Compound	Space group	System	Functional	Result
HfMgO6W	P4_2nm, No. 102	holes in the valence band	HSE06+SOC	maximum S²σ/τ at 300 K 5.9 ×10¹⁰ W/(m K² s); maximum S²σ/τ at 600 K 15 ×10¹⁰ W/(m K² s); maximum S²σ/τ at 900 K 24 ×10¹⁰ W/(m K² s)
Ge2In6O9Pt	Fm-3m, No. 225	free carriers (electrons)	HSE06+SOC	maximum S²σ/τ at 300 K 9.0 ×10¹⁰ W/(m K² s); maximum S²σ/τ at 600 K 25 ×10¹⁰ W/(m K² s); maximum S²σ/τ at 900 K 43 ×10¹⁰ W/(m K² s)
S3SnSr	Pnma, No. 62	-	HSE06 hybrid DFT	electronic contribution to the dielectric constant 6.67; refr. index 2.58; n_max − n_min 0.221; below-gap reflectance 0.195; αe 17.9 Å³ per formula unit
AuInZr	F-43m, No. 216	-	r2SCAN meta-GGA	total (electronic + ionic) dielectric constant 23.6